At the BLYP level, a (110) slab of PbClBr (Pnma) (film thickness 5.9 Å) shows an ionization potential of 6.5 eV. According to vdW-DF-cx, the (100) surface of In2Ga2S3Se3 (C2) (19.0 Å film) has an ionization potential of 5.9 eV.